Calculated properties

Compound	Symmetry	Method	Remark	Result
Co3(HPO4)(PO4)(OH)2	P1	r²SCAN+U	the magnetic order is undecided	maximum local moment m$_{max}$ 2.61 Bohr magnetons; net magnetization 0.13 T; energy by which FM order is favored over the best competing order -6 meV per magnetic atom
CuZn$_2$GaS$_4$	Pmn2$_1$	HSE06 hybrid DFT	-	calculated bandgap energy 2.7 eV
SrMnAs$_2$	Imm2	r2SCAN meta-GGA	-	maximum local moment m$_{max}$ 3.90 Bohr magnetons; net magnetization 0.00 T; magnitude of the spin polarisation of the Fermi-level density of states 0.0 %; energy by which FM order is favored over the best competing order -480 meV per magnetic atom
NH4SnN2I3	R3m	r2SCAN meta-GGA	-	cell volume per atom 28 Å3/atom
CsFeOSe	Ima2	HSE06 hybrid DFT	-	magnetization M 0.0 μB per atom
HfTi$_2$Ni$_9$	P6$_3$/mmc	r2SCAN meta-GGA	-	cell volume per atom 12 Å3/atom
BaP7	P-1	r²SCAN+rVV10	-	magnetization M 0.0 μB per atom
Mn$_3$Rh$_4$As	R-3m	r²SCAN+rVV10	-	maximum local moment m$_{max}$ 3.98 Bohr magnetons; net magnetization 1.48 T; magnitude of the spin polarisation of the Fermi-level density of states 91 %; energy by which FM order is favored over the best competing order 25.2 meV per magnetic atom